According to r²SCAN, Sn on Hf's site next to interstitial H in monoclinic HfO2 in P21/c (net spin 0 μB at charge -1 and 1 μB at charge -2, in a metastable form at charge -2) (remark: one charge is never the lowest (negative U); the pair isn't bound at some charges; this method missed its lab check) has an E(−1/−2) - E_VBM of 4.41 eV and an E_CBM - E(−1/−2) of 0.17 eV.